Calculations on CdMg2SeS2 (Cmc2_1, orthorhombic) with r2SCAN+rVV10 yield a density of 3.45 g/cm³, an energy above competing phases of 59 meV/atom and a cohesive energy of 3.62 eV/atom. Calculations on CuLaC2 (Amm2, orthorhombic) with DFT (PBEsol) yield an energy of formation of 0.00 eV/atom.